| formula | space group | system | theory | remark | result |
|---|---|---|---|---|---|
| beta-trisilicon tetranitride | - | Sb incorporated on the N sublattice (Sb$_{N}$), charge -1, spin 1/2, on the N site with 3 Si at a mean 1.74 Å, about Cs symmetry, nucleus: N with 3 Si at 1.68 to 1.83 Å, 1.83 Å from the atom with the most spin, mean of 2 alike | PBEsol on HSE06 geometries | this charge is never the stable one | isotropic hyperfine parameter A$_{iso}$ of ¹⁴N 54.0 MHz; ¹⁴N dipolar HFCC A$_{dip}$ (A∥ = A$_{iso}$ + 2A_dip) 3.54 MHz; C$_{Q}$(¹⁴N) -1.73 MHz; ∫(ρ↑ − ρ↓) dV over the atom's Voronoi cell 0.093 electrons |
| a 5-layer stack of WS2 in AbA BaB AbA BaB AbA stacking | - | sites lettered from the bottom, anions in capitals | DFT (LDA) | not checked against measurements | E$_{v}$ vs. top-surface vacuum level -5.301 eV; conduction band edge E$_{c}$ relative to the vacuum level on the upper side -4.365 eV |
| single In impurity in OSG (SiCOH) with a CH3/Si ratio of 1 | - | charge +1, mean over cells' lowest sites | DFT-r2SCAN | the glass is a bond-switching model | Q$_{B}$(In) 0.87 e; total spin moment M$_{tot}$ 0 μ_B |
| neutral I atom interacting with a neutral W atom in vacuum | - | lowest electronic state found, relative to the separate atoms | scalar-relativistic PBE0 | not checked against measurements; lacks spin-orbit coupling, which matters here | interaction potential at an internuclear distance of 2 Å 2.000 eV; interaction potential at an internuclear distance of 2.2 Å -1.423 eV; interaction potential at an internuclear distance of 2.4 Å -2.756 eV |
| magnesium monoxide (MgO) | #225 | interstitial Ni atom (Ni$_{i}$) | DFT-r2SCAN | - | shortest Ni–O separation, defect charge +3 1.79 angstrom; shortest Ni–O separation, defect charge +2 1.76 angstrom; shortest Ni–O separation, defect charge +1 1.79 angstrom; shortest Ni–O separation, defect charge 0 1.81 angstrom |
| GaN (wurtzite), Lu content 8.33% of cation sites | - | (0001) film at +2% biaxial strain, one quasi-random Ga44Lu4N48 cell, single domain | r²SCAN+rVV10 | this method missed its lab check | effective d$_{33}$ of a film clamped by its substrate, along the film normal 4.55 pm/V |
| decomposition of surface-bound Nb(CO) to Nb* and CO* on Si-terminated NbSi$_{2}$ (10-12) | - | - | RPBE//rev-vdW-DF2 | the surface itself rearranges | activation energy (E$_{a}$) relative to the adsorbed reactant state 0.50 eV |
| neutral Br atom interacting with a neutral Zr atom in vacuum | - | lowest electronic state found, relative to the separate atoms | scalar-relativistic CCSD(T) | not checked against measurements | interaction potential at an internuclear distance of 1.5 Å 22.46 eV; interaction potential at an internuclear distance of 1.6 Å 13.51 eV; interaction potential at an internuclear distance of 1.8 Å 3.162 eV |
| bixbyite diindium trioxide | - | Cu incorporated on the In sublattice (Cu$_{In}$), charge -1, spin 1/2, on the In site with 6 O at a mean 2.19 Å, about C2 symmetry | PBEsol on HSE06 geometries | - | net unpaired spin on all copper atoms combined 0.63 electrons; net unpaired spin on all indium atoms combined -0.05 electrons; net unpaired spin on all oxygen atoms combined 0.42 electrons |
| V_O–2F complex near the a-SiO$_{2}$/a-InGaZnO$_{4}$ interface in model 2 | - | 0.5 Å into the amorphous SiO2 from interface 2 | DFT-r2SCAN | one site in one model; shallow levels aren't counted | Fermi-level-independent charge state in the band gap of amorphous InGaZnO$_{4}$ 0.00 e |
| P(OMe)3 adsorbed on bare Cu(111) | - | coverage 1.14 per nm², intact | vdW-DF2 | - | minimum P-Cu distance between adsorbate P and surface Cu 2.35 angstrom |
| amorphous Al$_{2}$O$_{3}$ with 7.2×10¹⁴ OH/cm² | - | MoF6 adsorbed on a full inhibitor layer of ethanol (bound by EtOH + OH* → C2H5O* + H2O; 5.4 per nm²), less one molecule per cell,, 1.11 nm² cell | r²SCAN+rVV10 | one patch of a glass that a learned potential made; the slab has a lower form | shortest F–Al distance between the molecule and the surface (F in the molecule, Al in the surface) 1.99 angstrom; z(Mo, precursor) − z(top heavy atom, undisturbed layer) -0.1 angstrom; Q$_{Bader}$(adsorbate) -0.49 e |
| atomic N adsorbed on clean Ta(110) | - | coverage 0.81 per nm² | r²SCAN+rVV10 | - | adsorption-induced deformation energy of the surface 0.50 eV; E$_{int}$ between the deformed adsorbate and surface -8.77 eV; nonlocal dispersion component of E$_{ads}$ -0.13 eV; adsorption-induced change in zero-point energy 0.09 eV; highest harmonic vibrational frequency of the adsorbate 709 cm^-1 |
| BF$_{3}$ adsorbed on CH$_{3}$-terminated Si(111), with one CH$_{3}$ on each top Si atom | - | coverage 0.87 per nm², reacted: split into BCH3F2 (with CH3 from the surface, unbound) and F (on Si), 1 B-F bond opened | HSE06-D3//r²SCAN+rVV10 | not checked against measurements; other products may be lower | reactive adsorption energy from the gas (negative if exothermic) -0.27 eV |
| Nb2N | P-31m | Ni migration by the vacancy mechanism, on Nb's site, paired with a vacancy of Nb | DFT-r2SCAN | this method missed its lab check | activation energy for diffusion with a frozen-in vacancy concentration 2.55 eV |
| missing O atom near the interface of an Al$_{2}$O$_{3}$ film on Si(001) | - | 6.7 Å into the amorphous Al2O3 from interface 1, the upper (001) face of Si against Al2O3, at a site bonded to 3 Al | DFT-HSE06 | one site in one model; a metastable level; includes a wider rearrangement of the stack; not converged with the cell's size; a lower structure may be missing; this method missed its lab check; includes rebonding | ΔQ = (Σ m$_{i}$ ΔR_i²)^½ between charge states +2 and +1 10.0 amu^½ Å |
| amorphous In-Ga-Zn oxide (In:Ga:Zn = 2:1:1) | - | O atom (bonded to 2 In and 2 Zn at 1.95 to 2.21 Å), defect-free, quenched sample 5 | LAK on r²SCAN geometries | such values missed their lab check; a learned potential made the glass | ¹⁷O C_Q 0.85 MHz |
| amorphous InGaZnO$_{4}$ quenched at 3 K/ps | - | Zn atom (bonded to 4 O at 1.87 to 2.09 Å), defect-free, quenched sample 8 | HSE06 on r²SCAN geometries | such values missed their lab check; a learned potential made the glass | ⁶⁷Zn quadrupole coupling constant (C_Q) 23.1 MHz |
| Mo substituting for Si at the coincidence interface of tetragonal MoSi2(110) with β-Si3N4(0001) | - | one antisite atom per 0.53 nm², matched at 3:1 surface cells, rotated by 29.9°, Si3N4 strained by 3.1% and 2.8% | DFT-r2SCAN | not checked against measurements; an idealized interface, with no sites tried inside the Si3N4; the fracture surfaces are metastable | ΔE$_{seg}$ (free surface) for an antisite atom moving from a bulk MoSi$_{2}$ substitutional site onto the MoSi$_{2}$ fracture surface, negative if bound -2.88 eV |
| nickel (Ni) | #225 | substitutional Ge dopant (Ge$_{Ni}$) | RPBE | this method missed its lab check | triply degenerate eigenvalue of the elastic dipole tensor (> 0 for dilatation of the crystal) 2.4 eV |
| amorphous SiO2 of ordinary density, built by bond switching | - | one NH3 molecule, at one cell's bottleneck, in a ring of 8 Si and 8 O atoms, centred 1.9 Å from the nearest atom of the undisturbed glass, closest contact N to Si 2.04 Å | r²SCAN on r²SCAN+rVV10 geometries | not checked against measurements; the glass is a bond-switching model | overall permeation barrier along the optimal minimum-energy path (MEP) through the glass, referenced to the isolated gas species 0.69 eV; E$_{TS}$ − E$_{min}$ for diffusion (TS: highest point of the easiest path through the glass, min: lowest-energy site) 1.39 eV |
| Rh(cyclo[CCHCHCHCH])(cod) adsorbed on Rh(111) | - | cod: 1,5-cyclooctadiene | rev-vdW-DF2 | - | Bader charge on the adsorbate (net) 0.02 e; ΔΦ (after minus before adsorption) at one adsorbate per 1.57 nm² -1.25 eV; highest harmonic wavenumber of the adsorbate 3095 cm^-1 |
| reaction RhCl(CO)$_{3}$(g) + e⁻ → RhCl(CO)$_{2}$(g) + CO⁺(g) + 2e⁻ | - | - | PBE0-D3(BJ)//ωB97X-D3(BJ) | not checked against measurements | thermochemical threshold at 0 K 15.37 eV |
| monoclinic hafnium(IV) oxide | #14 | Na incorporated on the Hf sublattice (Na$_{Hf}$), net spin 1 μB at charge 0 and 0 μB at charge -1, in a metastable form at charge -1 | DFT-r2SCAN | one vibration describes it poorly; such values missed their lab check | effective vibrational quantum ħΩ at charge 0 along the generalized coordinate Q between charge states 0 and -1 19 meV; Huang–Rhys factor S for relaxation in charge state -1 from the geometry of charge state 0 44; effective vibrational quantum ħΩ at charge -1 along the generalized coordinate Q between charge states 0 and -1 32 meV; PL FWHM (0 K, electron capture, initial charge 0) 0.47 eV |